Computed values

- CaEu2ReO6 [P21/c]: r2SCAN meta-GGA 5d-projected electron count per Eu site in the occupied bands 1.0, DOS-weighted average of E − E<sub>F</sub> over occupied Eu 5d states -4.88 eV, 4f-projected electron count per Eu site in the occupied bands 6.6, DOS-weighted average of E − E<sub>F</sub> over occupied Eu 4f states -0.50 eV, 5d-projected electron count per Re site in the occupied bands 4.2, DOS-weighted average of E − E<sub>F</sub> over occupied Re 5d states -5.29 eV
- C<sub>16</sub>H<sub>12</sub>BF<sub>4</sub>FeNO<sub>2</sub> [P-1, no. 2]: HSE06 hybrid DFT calculated band gap 3.8 eV
- RhCd<sub>2</sub>K<sub>3</sub>O<sub>6</sub> [C2/m, no. 12]: HSE06 hybrid DFT calculated smallest valence-to-conduction band separation at the same k-point 1.05 eV
- epsilon-InAu<sub>3</sub>: r2SCAN meta-GGA elastic modulus c<sub>11</sub> 174 GPa, elastic modulus c<sub>12</sub> 120 GPa, elastic modulus c<sub>13</sub> 121 GPa, elastic modulus c<sub>22</sub> 125 GPa, elastic modulus c<sub>23</sub> 116 GPa, elastic modulus c<sub>33</sub> 142 GPa
- V6C2N [P-3m1]: r2SCAN meta-GGA enthalpy of formation -0.7 eV/atom
- bismuth manganese trioxide (BiMnO<sub>3</sub>) [C2/c, no. 15]: r2SCAN+U elastic modulus c<sub>11</sub> 195 GPa, elastic modulus c<sub>12</sub> 58.9 GPa, elastic modulus c<sub>13</sub> 82.2 GPa, elastic modulus c<sub>22</sub> 160 GPa, elastic modulus c<sub>23</sub> 52.9 GPa, elastic modulus c<sub>33</sub> 233 GPa
- Ag<sub>6</sub>SeSF<sub>2</sub> [P1, no. 1]: r2SCAN meta-GGA volume per atom 19 Å³ per atom
- Gd3Sn7 [Cmmm]: r2SCAN meta-GGA elastic modulus c<sub>11</sub> 109 GPa, elastic modulus c<sub>12</sub> 36.9 GPa, elastic modulus c<sub>13</sub> 57.2 GPa, elastic modulus c<sub>22</sub> 88.0 GPa, elastic modulus c<sub>23</sub> 38.9 GPa, elastic modulus c<sub>33</sub> 99.5 GPa
- YCoGa5 [P4/mmm]: r2SCAN meta-GGA imaginary part of the interband dielectric function at 0.5 eV 35, imaginary part of the interband dielectric function at 0.75 eV 33, imaginary part of the interband dielectric function at 1 eV 29, imaginary part of the interband dielectric function at 1.25 eV 25, imaginary part of the interband dielectric function at 1.5 eV 24, imaginary part of the interband dielectric function at 2 eV 24
- VLi<sub>2</sub>KS<sub>4</sub> [Ama2, no. 40]: r2SCAN+rVV10 energy offset between the first and second valence bands 0.55 eV
- Au<sub>7</sub>Cu<sub>2</sub> [P-62m, no. 189]: r2SCAN meta-GGA volume per atom 16 Å³ per atom
- Nb4Pd [C2/m]: r2SCAN meta-GGA shortest Nb–Nb distance 2.72 Å, shortest Pd–Pd distance 2.76 Å
- Al<sub>2</sub>Au<sub>5</sub>Ag [Immm, no. 71]: r2SCAN meta-GGA 4d-projected electron count per Ag site in the occupied bands 9.8, DOS-weighted average of E − E<sub>F</sub> over occupied Ag 4d states -4.65 eV, 5d-projected electron count per Au site in the occupied bands 9.7, DOS-weighted average of E − E<sub>F</sub> over occupied Au 5d states -5.10 eV, 3p-projected electron count per Al site in the occupied bands 2.4, DOS-weighted average of E − E<sub>F</sub> over occupied Al 3p states -4.43 eV
- AuCo<sub>2</sub>Ti [P4/mmm, no. 123]: r2SCAN meta-GGA magnetic polarization J 0.23 T, spin polarisation P(E<sub>F</sub>) -33 %
- HfYbP<sub>2</sub> [R-3m, no. 166]: r2SCAN meta-GGA 450 nm reflectance 41 %, 550 nm reflectance 37 %, 633 nm reflectance 38 %, 650 nm reflectance 38 %
- AuMg<sub>4</sub>Sr [Pmma, no. 51]: r2SCAN meta-GGA elastic modulus c<sub>11</sub> 54.8 GPa, elastic modulus c<sub>12</sub> 34.1 GPa, elastic modulus c<sub>13</sub> 25.2 GPa, elastic modulus c<sub>22</sub> 61.2 GPa, elastic modulus c<sub>23</sub> 27.4 GPa, elastic modulus c<sub>33</sub> 59.4 GPa
- Pt<sub>2</sub>NiV [Pmmn, no. 59]: r2SCAN meta-GGA plasma frequency 3.57 eV, r.m.s. Fermi speed 3.30 ×10⁵ m/s, product of resistivity and mean free path 13.8 ×10⁻¹⁶ Ω m², smallest intraband plasma frequency 2.66 eV, maximum Drude plasma frequency 4.24 eV, product of resistivity and electron mean free path along the most favourable axis 9.79 ×10⁻¹⁶ Ω m²
- Chevrel Mo<sub>6</sub>MgS<sub>8</sub>: r2SCAN meta-GGA absorption cross section per unit volume of a small sphere in water from 400 to 700 nm 9.0 μm²/μm³, absorption cross section per unit volume of a small sphere in water from 700 to 1350 nm 1.8 μm²/μm³
- Cs2Ca2NpO6 [C2/m]: r2SCAN meta-GGA calculated band gap 2.2 eV
- Ni6RuGa [Fmmm]: r2SCAN meta-GGA 4p-projected electron count per Ga site in the occupied bands 2.6, DOS-weighted average of E − E<sub>F</sub> over occupied Ga 4p states -4.35 eV
- NpPaK<sub>2</sub>S<sub>4</sub> [P2/m, no. 10], 237Np Mössbauer parameters: r2SCAN+rVV10 δ<sub>IS</sub> (Np, rel. to NpAl<sub>2</sub>) 23 mm/s
- TaCu<sub>2</sub>CsS<sub>4</sub> [Ama2, no. 40]: r2SCAN+rVV10 calculated smallest valence-to-conduction band separation at the same k-point 2.39 eV, calculated E<sub>g</sub> (with SOC) 2.27 eV
- anilite Cu<sub>7</sub>S<sub>4</sub>: HSE06 hybrid DFT calculated band gap 0.0 eV [experimental value: Cu1.75S (alloy, orthorhombic anilite, Pnma): optical gap = 2.02 eV (direct-gap extrapolation, thermally evaporated film, Tauc plot)]
- CuPtTi [Cmcm, no. 63]: r2SCAN meta-GGA zz component of the Ti electric-field-gradient tensor in its principal axis system 3.14 ×10²¹ V/m², EFG asymmetry parameter η at the Ti site 0.10, size of the Ti NMR quadrupolar coupling C<sub>Q</sub> 18.8 MHz, highest NQR transition frequency for Ti 4.02 MHz, zz component of the Cu electric-field-gradient tensor in its principal axis system -1.08 ×10²¹ V/m², EFG asymmetry parameter η at the Cu site 0.53
- Ce<sub>2</sub>OS<sub>2</sub> [Pnma, no. 62]: HSE06 hybrid DFT calculated band gap 2.4 eV
- RhMnO<sub>4</sub> [Cmmm, no. 65]: r2SCAN+U worst-axis ρ<sub>0λ</sub> 59.5 ×10⁻¹⁶ Ω m², current spin polarisation P 45 %
- Ag3GeF6 [Pnnm]: r2SCAN meta-GGA imaginary part of the interband dielectric function at 3 eV 3.3, imaginary part of the interband dielectric function at 5 eV 1.3
- AlPtFe<sub>2</sub> [F-43m, no. 216]: r2SCAN meta-GGA density of electronic states at ε<sub>F</sub> 0.47 per eV per atom
- Hf4NiGe4 [C2/m]: r2SCAN meta-GGA imaginary part of the interband dielectric function at 0.5 eV 41, imaginary part of the interband dielectric function at 0.75 eV 37, imaginary part of the interband dielectric function at 1 eV 26, imaginary part of the interband dielectric function at 1.25 eV 23, imaginary part of the interband dielectric function at 1.5 eV 24, imaginary part of the interband dielectric function at 2 eV 19
- AgNiSO<sub>4</sub>F [P-1, no. 2]: r2SCAN+U shifted to the HSE06 gap refractive index n for 589 nm light polarised almost normal to the a–b plane 1.74, principal refractive index at 589 nm (27° from a) 1.74, n(589 nm) at 14° from the b axis 1.76
- RuGe<sub>2</sub> [C2/m, no. 12]: r2SCAN meta-GGA B<sub>0</sub> 158 GPa
- AuRbGeSe<sub>3</sub> [C2/m, no. 12]: r2SCAN+rVV10 shifted to the HSE06 gap principal refractive index at 589 nm (12° from a) 2.42, refractive index at 589 nm at 31° to the c axis 2.66, refractive index n<sub>b</sub> at 589 nm 2.76